DFT results

When the reaction Ta(NtBu)(NMe2)3 → C10H26N4Ta* + H* (by C-H scission; Ta(NtBu)(NMe2)3 = (tert-butylimido)tris(dimethylamido)tantalum) at a full inhibitor layer of aniline (bound by aniline → C6H6N* + ½ H2; 5.4 per nm²), less one molecule per cell, on clean copper (111) surface (1.48 nm² supercell) is calculated with r2SCAN+rVV10, the transition-state C–H distance (reacting atoms) is 1.75 Å, the transition-state H–Cu distance (reacting atoms) is 2.34 Å and the transition-state C–Cu distance (reacting atoms) is 3.44 Å.

When the reaction Hf(NMe2)4 → C8H23HfN4* + H* (by C-H scission; Hf(NMe2)4 = tetrakis(dimethylamido)hafnium) at a full inhibitor layer of 1,2-ethanedithiol (bound by ethanedithiol → C2H5S2* + ½ H2; 3.2 per nm²), less one molecule per cell, on bare Ru(0001) (1.57 nm² cell) is calculated with r2SCAN+rVV10, the transition-state C–H distance (reacting atoms) is 1.52 Å, the transition-state H–Ru distance (reacting atoms) is 1.65 Å and the transition-state C–Ru distance (reacting atoms) is 2.30 Å.

We ran r2SCAN+rVV10 on the reaction Hf(NMe2)4 → C8H23HfN4* + H* (by C-H scission, on the surface's metal atoms; Hf(NMe2)4 = tetrakis(dimethylamido)hafnium) at a full inhibitor layer of aniline (bound by aniline → C6H6N* + ½ H2; 3.5 per nm²) on W(110) surface covered by half a monolayer of oxygen on triply coordinated sites in a (2×1) pattern (1.70 nm² supercell) and found that its transition-state C–H distance (reacting atoms) is 1.65 Å, its transition-state H–W distance (reacting atoms) is 1.99 Å and its transition-state C–W distance (reacting atoms) is 3.50 Å.